DFT results

r2SCAN+rVV10 with HSE06 band edges gives a fluorine-for-oxygen substitution (F(O)) in Sn2(SO4)3 (#2) (site 2i at 0.32 0.39 0.86) a (+1/-1) thermodynamic transition level above the valence band edge of 2.24 eV and a (+1/-1) thermodynamic transition level below the conduction band edge of 2.38 eV.

r2SCAN with HSE06 band edges predicts that an oxygen self-interstitial (O(i)) in magnesium orthogermanate (#227) (remark: further charges may be stable) has a (+1/0) thermodynamic transition level above the valence band edge of 1.32 eV, a (+1/0) thermodynamic transition level below the conduction band edge of 3.90 eV, a (0/-2) thermodynamic transition level above the valence band edge of 4.25 eV and a (0/-2) thermodynamic transition level below the conduction band edge of 0.98 eV.

HSE06 hybrid DFT predicts that a nitrogen-for-oxygen substitution (N(O)) in AgAuO2 (#14) has a (0/-1) thermodynamic transition level above the valence band edge of 1.26 eV and a (0/-1) thermodynamic transition level below the conduction band edge of 0.56 eV.

HSE06 hybrid DFT predicts that a fluorine-for-oxygen substitution (F(O)) in MgSn2O5 (#63) (site 8f at 0 0.05 0.12) has a (+1/0) thermodynamic transition level above the valence band edge of 3.55 eV and a (+1/0) thermodynamic transition level below the conduction band edge of 0.05 eV.

r2SCAN+rVV10 with HSE06 band edges gives an arsenic vacancy defect (Vac(As)) in Sb2AsS2 (#12) a (+1/-1) thermodynamic transition level above the valence band edge of 0.52 eV and a (+1/-1) thermodynamic transition level below the conduction band edge of 0.12 eV.

HSE06 hybrid DFT predicts that a promethium-for-barium substitution (Pm(Ba)) in ordered BaSe0.25S0.75 (#65) (site 4g at 0.24 0 0) (remark: further charges may be stable; 4f levels left out) has a (+1/0) thermodynamic transition level above the valence band edge of 2.96 eV and a (+1/0) thermodynamic transition level below the conduction band edge of 0.04 eV.

r2SCAN with HSE06 band edges gives a gallium self-interstitial (Ga(i)) in Ca5Ga6O14 (#36) (remark: further charges may be stable) a (+3/+1) thermodynamic transition level above the valence band edge of 2.88 eV and a (+3/+1) thermodynamic transition level below the conduction band edge of 2.03 eV.

r2SCAN with HSE06 band edges gives an oxygen vacancy defect (Vac(O)) in titanite-type CaAlSiO4F (site 8f at 0.2 0.43 0.91) (remark: further charges may be stable) a (+2/0) thermodynamic transition level above the valence band edge of 3.88 eV and a (+2/0) thermodynamic transition level below the conduction band edge of 3.38 eV.